Computed values

| Crystal | Case | Method | Remark | Result |
|---|---|---|---|---|
| alpha-quartz SiO2 | defect pair of a F dopant on an O site and a Si vacancy, charge -3, atom: O with 1 Si at 1.54 Å, 1.8 Å from the defect | r2SCAN ΔSCF | such values missed their lab check | screening contribution to the O 1s binding-energy shift with respect to the pristine crystal -0.58 eV |
| hydroxyl-terminated wurtzite ZnO(0001) with bridging OH at a surface density of 5.6 nm⁻² | surface O atom (bonded to H and 2 Zn; 0.2 Å above the adsorbate-free surface's top heavy atom) beside the adsorbed product of the step O-GaEt2* + H2O → O-GaEt(OH)* + C2H6 (earlier: GaEt3 binds at O-H and loses Et as C2H6), surface concentration Γ = 0.92 nm⁻² | r2SCAN ΔSCF on r2SCAN+rVV10 geometries | its lab check passed, but had no case like this; the slab has an unscreened polarization field; the product may have lower forms | final-state (screening) contribution to the O 1s binding energy shift from the substrate line 1.04 eV |